When orthorhombic CdCaBaSb2 in Cmc2_1 ([100] axis strained uniaxially by +2%) is calculated with HSE06, the computed bandgap is 0.62 eV.